DFT results

Nb(NH2)F4 + NH3 → Nb(NH2)2F3 + HF TS (protolysis, gas phase), singlet path / ωB97X-D3(BJ) / r_Nb–F (breaking bond) 3.22 Å / MBO(Nb–F) for the breaking bond 0.11 / r_H–N (breaking bond) 1.72 Å / MBO(H–N) for the breaking bond 0.10 / length of the forming Nb–N bond 2.02 Å / Mayer bond order (MBO) of the Nb–N bond being formed 0.91